Simulation summary

According to DFT (PBEsol), Sr4Sb2O (I4mm) (biaxial ε_∥ = +1.2%, (001) plane) (remark: without LO-TO splitting) has an ω_max(Γ) of 278 cm⁻¹.
At the optPBE-vdW level, BiSc2NaO6 (R3) (at 8 GPa) (remark: without LO-TO splitting) shows an ω_max(Γ) of 668 cm⁻¹.
At the DFT (PBEsol) level, Pd2ZrO6 (P-31m) (remark: without LO-TO splitting) shows an ω_max(Γ) of 717 cm⁻¹.
At the HSE06 hybrid DFT level, LaCuAu2 (I4/mmm) (remark: without LO-TO splitting) shows an ω_max(Γ) of 133 cm⁻¹.
At the HSE06 hybrid DFT level, CuSrO6I (P312) (remark: without LO-TO splitting) shows an ω_max(Γ) of 735 cm⁻¹.
At the r2SCAN meta-GGA level, wurtzite MgSe (biaxial ε_∥ = +1.5%, (11-20) plane) (remark: without LO-TO splitting) shows an ω_max(Γ) of 292 cm⁻¹.
At the r2SCAN meta-GGA level, AuPtRuV (Pmmm) (remark: doubtful; without LO-TO splitting) shows an ω_max(Γ) of 210 cm⁻¹.
According to r2SCAN meta-GGA, Cu2HgSnS2Se2 (Fmm2) (remark: without LO-TO splitting) has an ω_max(Γ) of 312 cm⁻¹.
According to DFT (PBEsol), Mo2InTlO8 (P-3m1) (remark: without LO-TO splitting) has an ω_max(Γ) of 963 cm⁻¹.
According to DFT (PBEsol), BiSb3O8 (C2) (biaxial ε_∥ = +2%, (001) plane) (remark: without LO-TO splitting) has an ω_max(Γ) of 727 cm⁻¹.
At the HSE06 hybrid DFT level, Hf2ZrInC (P4/mmm) (remark: without LO-TO splitting) shows an ω_max(Γ) of 580 cm⁻¹.
According to DFT (PBEsol), In5AlCa (P4/mmm) (remark: without LO-TO splitting) has an ω_max(Γ) of 231 cm⁻¹.
At the rVV10 level, 1T-NbSe2 (shear strain of +3.6% between the [11-20] and [0001] directions) (remark: without LO-TO splitting) shows an ω_max(Γ) of 289 cm⁻¹.
At the HSE06 hybrid DFT level, Na2SrSnCl6 (R3) (remark: without LO-TO splitting) shows an ω_max(Γ) of 220 cm⁻¹.
According to HSE12s, AlB2-type ScB2 (P6/mmm) (biaxial ε_∥ = -1.6%, (0001) plane) (remark: without LO-TO splitting) has an ω_max(Γ) of 882 cm⁻¹.
At the HSE06 hybrid DFT level, MoP2 (Cmc2_1) (-1% [100] uniaxial strain) (remark: without LO-TO splitting) shows an ω_max(Γ) of 559 cm⁻¹.